We ran r2SCAN on Zr3TlS in Cmcm, orthorhombic and found that its color coordinate L* is 76, its redness (a*) is 1, its b* (CIELAB color) is 2 and its CIELAB chroma C* is 3. When HfZr2 in Cmcm is calculated with r2SCAN, the color coordinate L* is 83, the redness (a*) is -2, the b* (CIELAB color) is 1 and the CIELAB chroma C* is 2. We ran r2SCAN on NdCdGa in P-62m and found that its color coordinate L* is 81, its redness (a*) is -3, its b* (CIELAB color) is 0.00 and its CIELAB chroma C* is 3. We ran r2SCAN+rVV10 on Th4SiPTe2 in P2/m, monoclinic and found that its color coordinate L* is 60, its redness (a*) is 1, its b* (CIELAB color) is -4 and its CIELAB chroma C* is 4. When PaSc3Ru3 in R3m, rhombohedral is calculated with r2SCAN, the color coordinate L* is 78, the redness (a*) is -1, the b* (CIELAB color) is 1 and the CIELAB chroma C* is 1. When Sc4MnGa3 in R-3m, rhombohedral is calculated with r2SCAN, the color coordinate L* is 76, the redness (a*) is 0.00, the b* (CIELAB color) is 0.00 and the CIELAB chroma C* is 0.00. When Au7Zn3Ga in C2/m, monoclinic is calculated with r2SCAN, the color coordinate L* is 91, the redness (a*) is -1, the b* (CIELAB color) is 4 and the CIELAB chroma C* is 4. We ran r2SCAN on Mg6In5Bi in Immm, orthorhombic and found that its color coordinate L* is 91, its redness (a*) is 0.00, its b* (CIELAB color) is -1 and its CIELAB chroma C* is 1. We ran r2SCAN on Hf3Au5 in P4/mmm and found that its color coordinate L* is 74, its redness (a*) is 2, its b* (CIELAB color) is 0.00 and its CIELAB chroma C* is 2. We ran r2SCAN on LaZr2Cu in P4mm, tetragonal and found that its color coordinate L* is 82, its redness (a*) is 2, its b* (CIELAB color) is 3 and its CIELAB chroma C* is 4. When Ba2Zn2Al in C2/m, monoclinic is calculated with r2SCAN, the color coordinate L* is 75, the redness (a*) is 3, the b* (CIELAB color) is 0.00 and the CIELAB chroma C* is 3. We ran r2SCAN on 6R-calcium digermanide and found that its color coordinate L* is 75, its redness (a*) is -2, its b* (CIELAB color) is -5 and its CIELAB chroma C* is 5. We ran r2SCAN on Sc2HfZn8 in C2/m, monoclinic and found that its color coordinate L* is 79, its redness (a*) is 0.00, its b* (CIELAB color) is 2 and its CIELAB chroma C* is 2. We ran r2SCAN on Ir2ZnB in Cmcm and found that its color coordinate L* is 75, its redness (a*) is -4, its b* (CIELAB color) is 2 and its CIELAB chroma C* is 4. When Ca2NiRhSn2 in Pmc21 is calculated with r2SCAN, the color coordinate L* is 72, the redness (a*) is 6, the b* (CIELAB color) is -4 and the CIELAB chroma C* is 7. When Rh3Zn2Si2 in R-3m is calculated with r2SCAN, the color coordinate L* is 79, the redness (a*) is -6, the b* (CIELAB color) is 6 and the CIELAB chroma C* is 9. We ran r2SCAN+rVV10 on Sr2Pd2Sb3 in Cmcm and found that its color coordinate L* is 74, its redness (a*) is -1, its b* (CIELAB color) is 8 and its CIELAB chroma C* is 8. We ran r2SCAN on Mg2Au2Zn in P4/mbm, tetragonal and found that its color coordinate L* is 94, its redness (a*) is 1, its b* (CIELAB color) is 5 and its CIELAB chroma C* is 5. When Ni5SbTe2 in I4/mmm, tetragonal is calculated with r2SCAN+rVV10, the color coordinate L* is 80, the redness (a*) is -2, the b* (CIELAB color) is 19 and the CIELAB chroma C* is 20. We ran r2SCAN on TaW3 in Cmmm and found that its color coordinate L* is 79, its redness (a*) is 2, its b* (CIELAB color) is 3 and its CIELAB chroma C* is 4. We ran r2SCAN on NbPd7 in I4/mmm, tetragonal and found that its color coordinate L* is 84, its redness (a*) is 3, its b* (CIELAB color) is 2 and its CIELAB chroma C* is 3. We ran r2SCAN on Th2U2N7 in Fd-3m, cubic and found that its color coordinate L* is 63, its redness (a*) is -1, its b* (CIELAB color) is -7 and its CIELAB chroma C* is 7. We ran r2SCAN on Sr5Cu2In in I4/mcm, tetragonal and found that its color coordinate L* is 82, its redness (a*) is -4, its b* (CIELAB color) is 7 and its CIELAB chroma C* is 8. When Ti2RhAl in I4/mmm, tetragonal is calculated with r2SCAN, the color coordinate L* is 76, the redness (a*) is 0.00, the b* (CIELAB color) is -1 and the CIELAB chroma C* is 1.